When Mg3Te2S (space group P42/mmc) is calculated with r²SCAN+rVV10, the magnetic moment per atom is 0.0 μB per atom.